Simulation summary

crystal, symmetry, system, method, RMS displacement of Ni along one axis at 298 K (r2SCAN) [Å]
CaNi6Si4, P-6m2, element: Ni, "r2SCAN, harmonic", 0.07